Within LC-ωPBE, the Va_V⁰ defect (site 2 of 2) in Cs2NaVF6 [R-3m] (simulation box of 40 atoms) is found to have a computed ε(lowest unoccupied) − ε(highest occupied) of 0.831 eV, a total magnetization of the cell of 3 Bohr magnetons and a highest spin moment of any atom of 1.023 Bohr magnetons. The In_Bi defect in Bi2O2Te [I4/mmm] (25% In substitution) was studied in HSE06 hybrid DFT, where its computed ε(lowest unoccupied) − ε(highest occupied) equals 0.000 eV.